DFT results

crystal; symmetry; case; theory; cell volume per atom [Å^3/atom]
Be1 Se1; P4_2/mnm; uniaxial strain ε = +1% along [001]; GFN1-xTB (tight binding); 18.0
Al2 In2 N1 P3; Amm2; -; DFT-HSE06; 19.9
Ga4As2BiP; I-4; -; DFT (LDA); 23.5
Mo3 Nb2 Zr1; P4/mmm; -; DFT-PBEsol; 16.8